Q: What does PBEsol give for As1 Ca3 F3 in Pm-3m, #221?
A: The volume is 21.6 Å³ per atom.

Task: estimate the PBEsol result for tin dioxide in P42/nmc, #137.
Answer: formation energy -1.63 eV per atom
Experiment gives SnO2 (rutile, P42/mnm) a formation enthalpy of -138.8 kcal/mol.

Task: estimate the PBE result for O2 Pb1 S1 Ti1 in P4/mmm, #123 (remark: without LO-TO splitting).
Answer: highest zone-center phonon frequency 375 cm⁻¹

Task: estimate the HSE03 result for Pb3Zn2SeTe4 in C2/m.
Answer: calculated smallest direct gap 0.749 eV

Task: estimate the PBE+U result for Pb2HfTiO6 in P4mm (remark: doubtful: it includes the strain energy of another functional's geometry).
Answer: energy relative to the Pmm2 structure -3.92 meV/atom

Q: What does PET-MAD-S 1.6 (machine-learned potential) give for PbCdTe2 in R-3m (+2.4% uniaxial strain along [0001])?
A: The volume is 31.7 Å³ per atom.

Task: estimate the PET-OMat-S (machine-learned potential) result for Y2Re4GaGeC2 in Amm2.
Answer: formation energy -0.28 eV per atom

Q: What does PBEsol give for C7 Ge1 Si6 Sn2 in P3m1, #156?
A: The volume is 12.7 Å³ per atom.

Q: What does PBEsol give for Co3 Ni3 Pt1 in R3m, #160 ([0001] axis strained uniaxially by -2%)?
A: The calculated band gap is 0.00 eV.

Q: What does MACE-MPA-0 (machine-learned potential) give for Hf1 Si4 Ti1 in Amm2, #38 ([100] axis strained uniaxially by -1%)?
A: The volume is 15.2 Å³ per atom.

Task: estimate the PBEsol result for lithium iron(III) pyrophosphate in P21, #4 (remark: not the ground state).
Answer: net magnetic moment 0.45 μB per atom

Q: What does PBE give for Al4 As1 Ba2 P3 in P21, #4 ([100] axis strained uniaxially by -1%)?
A: The lattice constant a is 7.349 Å, the lattice constant b is 9.895 Å, the lattice constant c is 7.620 Å, the density is 3.648 g/cm³, the mean distance to the nearest neighbour is 2.591 Å and the shortest distance from As to its first shell of neighbours is 2.519 Å.

Task: estimate the GFN1-xTB (tight binding) result for TaW3S7Se in P3m1 (+3% biaxial strain in the (0001) plane).
Answer: volume 18.1 Å³ per atom

Q: What does r2SCAN give for cubic Laves phase CaPd2 (at 8 GPa) (remark: without LO-TO splitting)?
A: The highest zone-center phonon frequency is 290 cm⁻¹.

Task: estimate the r2SCAN+rVV10 result for Mo3 Te8 W1 in Imm2, #44 (at 3 GPa).
Answer: hole mass (harmonic mean over directions) 1.271 m_e

Q: What does PBEsol give for Ge2 Se3 Sn1 in Cm, #8 (shear strain of +3% between the [001] and [010] directions)?
A: The mean distance to the nearest neighbour is 2.674 Å, the shortest distance from Ge to its first shell of neighbours is 2.627 Å and the longest distance from Ge to its first shell of neighbours is 3.154 Å.

Task: estimate the PET-OMAD-S (machine-learned potential) result for InGeSbTe4 in I-4m2.
Answer: volume 29.9 Å³ per atom

Task: estimate the HSE06@PBE result for Ag1 Br8 In2 Rb1 in P-1, #2 (at 4 GPa).
Answer: calculated band gap 2.12 eV

Task: estimate the rev-vdW-DF2 result for Hf1 Pt2 Se6 in P-3m1, #164.
Answer: formation energy -0.69 eV per atom

Q: What does WC give for alpha-sodium cobalt oxide?
A: The hole mass (harmonic mean over directions) is 4.272 m_e.

Task: estimate the PBEsol result for Hf1 Se8 Ta1 Zr2 in R3m, #160 (at 4 GPa).
Answer: calculated band gap 0.00 eV

Task: estimate the r2SCAN result for SnSb2Te4 in I-4m2.
Answer: lattice constant a 6.182 Å, lattice constant c 12.33 Å, density 6.149 g/cm³ and mean distance to the nearest neighbour 3.065 Å
In experiments on SnSb2Te4 (trigonal, R-3m), the density is 6.493 g/cm³ (calculated from lattice parameters).

Task: estimate the r2SCAN result for Al3 B2 Ga1 N6 in P3m1, #156.
Answer: calculated smallest direct gap 4.073 eV

Q: What does optB88-vdW give for Pt1 Se4 Zr1 in P2/m, #10 (at 8 GPa)?
A: The volume is 20.9 Å³ per atom.